Calculated properties

Calculations on Zr-substituted InGaZnO4 (R3m, 25% of the Ga sublattice, 3.1×10²¹ cm⁻³) (crystal with Ga and Zn in separate layers, periodic array of neutral dopants, at the undoped r2SCAN lattice, no spin-orbit coupling) with HSE06 on r2SCAN geometries (remark: this method missed its lab check) yield a calculated energy gap change due to doping, between the band edges of host character of -0.055 eV.
Calculations on the reaction Ru(dmbd)(CO)2* + H2 → RuH(CO)2(dmbd·H)* on amorphous Si3N4 with 4.3 NH2 and 4.3 NH per nm², carrying the product of Ru(dmbd)(CO)3 → Ru(dmbd)(CO)2* + CO (1.16 nm² cell) with r2SCAN+rVV10 (remark: its edge-sharing tetrahedra may be unusually reactive; one patch of a glass that a learned potential made; the slab has a lower form) yield a product-state length of the newly formed H–C bond of 1.13 angstrom and a product-state length of the newly formed Ru–H bond of 1.59 angstrom.
Calculations on the dissociation of B(SiH3)Cl2⁻ into B(SiH3)Cl⁻ and Cl in the gas phase with ωB97M-V//ωB97X-D3(BJ) (remark: not checked against measurements; a ground state's spin is unsure) yield a 0 K dissociation energy of 5.03 eV.
Calculations on an O atom (bonded to 3 In and 1 Ga at 1.92 to 2.39 Å) in amorphous oxide of In and Ga in the atomic ratio 3:1 (defect-free, quenched sample 1) with r2SCAN meta-GGA (remark: such values missed their lab check; a learned potential made the glass) yield a ¹⁷O quadrupole coupling constant (C_Q) of 4.30 MHz and an electric field gradient asymmetry parameter of 0.47.
With ωB97M-V//ωB97X-D3(BJ), we obtain for the gas-phase ion-pair formation e⁻ + SiCl2(OH)2 → SiCl2(OH)⁺ + OH⁻ + e⁻ (remark: not checked against measurements) an Eth (thermochemical, 0 K) of 11.38 eV.
With harmonic transition-state theory on rev-vdW-DF2, we obtain for the reaction CCHCHCC* → CHCHCC* + C* on Al/Co-terminated CoAl(110) (remark: this method missed its lab check on barriers) a log10 kf(200 °C) in s⁻¹ of -4.9, a log10 kf(300 °C) in s⁻¹ of -1.9, a log10 kf(400 °C) in s⁻¹ of 0.1 and a log10(k_rev/s⁻¹) at 300 °C, per site at unit coverages of 4.2.
Calculations on the gas-phase reaction HfEt(NMe2)3 → HfH(NMe2)3 + C2H4 with r2SCAN-D4//PBE0-D3(BJ) (remark: not checked against measurements) yield a HTS − H_reactants at 298 K, single step of 137.4 kJ mol⁻¹.
With r2SCAN+rVV10, we obtain for the perovskite polymorph of NaTaO3 ((001) film at -3% biaxial strain, space group Pna21) (remark: not checked against measurements) an oxygen character of the valence-band-edge states of 0.98, a Ta contribution to the conduction band minimum of 0.93 and an O contribution to the conduction band minimum of 0.07.